DFT results

MgSe$_4$Zn$_3$ [No. 215], Si$_{\mathrm{i}}$, an ordered alloy; DD-RSH-CAM (remark: a lower state may be missing; a charge may not be stable; this method missed its lab check); transition level above valence band (-1/-2) 3.35 eV; transition level below conduction band (-1/-2) 0.02 eV
4H-silicon carbide, F$_{\mathrm{C}}$–Mg$_{\mathrm{Si}}$ center, in its lowest form at each charge; r²SCAN (remark: its two charges lie on unlike sites or axes; not checked against measurements); transition level above valence band (+1/-1) 1.49 eV; pressure coefficient of the transition level's height above the valence band (+1/-1) 4 meV/GPa; pressure coefficient of the transition level's depth below the conduction band (+1/-1) -2 meV/GPa